Simulation summary

* Ni (Fm-3m), (001) surface, 10.6 Å film: WC (remark: doubtful: it includes the strain energy of another functional's geometry) surface energy 2.6 J/m² [observed: Ni (Fm-3m): mean surface energy 1.82 J/m²]
* rhombohedral C₂CrTi (R3̄m, No. 166), neutral titanium-on-chromium antisite defect (Ti_Cr), 28-site supercell: LDA density of states within about 0.4 eV of the Fermi level 0.530 states/eV per atom
* Y4MgZnS8 (F-43m): HSE06 calculated band gap 2.1 eV
* triclinic AlAs₂Ga (P1, No. 1), selenium incorporated on the arsenic sublattice (Se_As) (site 4 of 4), sublattice concentration 1/16: optB88-vdW (remark: doubtful: it includes the strain energy of another functional's geometry) substitution energy 0.4 eV
* monoclinic GeSiW (C2/m, No. 12), (001) surface, 12.1 Å thick layer: PBEsol mean distance to the nearest neighbour 2.592 Å, distance between the film's outermost nuclei 10.98 Å, shortest distance between two atoms 2.531 Å
* monoclinic Ba₂O₆SbV (Pm, No. 6): PBEsol volume 17 Å³ per atom
* NaLiCl2 (R-3m), (11-20) surface, 11.3 Å film: PBE ionization potential 6.4 eV
* wurtzite CdS (P63mc), (10-10) surface, 3.6 Å film: PBE (remark: doubtful: it includes the strain energy of another functional's geometry) surface energy 0.2 J/m²
* trigonal AlN₂Sc (P3m1, No. 156): PBEsol calculated widest gap near the Fermi level 3.044 eV, calculated gap between filled and empty levels 3.044 eV
* wurtzite InSb (P6₃mc, No. 186), (112̄0) surface, 9.4 Å thick layer: r2SCAN mean distance to the nearest neighbour 2.816 Å, distance between the film's outermost nuclei 7.476 Å, shortest distance between two atoms 2.800 Å
* tetragonal AlO₄P (I4̄, No. 82), neutral aluminum-on-phosphorus antisite defect (Al_P), biaxially strained by -1% in the (001) plane, cell of 30 atoms: PBEsol mean outward shift of the defect site's first shell of neighbours 0.182 Å, largest shift of a host atom 0.279 Å
* Si, film with its surfaces parallel to the (001) planes, ca. 10 Å thick, outermost silicon exchanged for indium: PBEsol mean distance to the nearest neighbour 2.489 Å, height between the outermost atoms 10.22 Å, distance from a replaced site to the nearest atom of the rest of the film 2.659 Å